DFT results

| crystal | space group | theory | effective mass of electrons [m₀] |
|---|---|---|---|
| Ga3In3P2As4 | #6 | r2SCAN+D4 | 0.05 |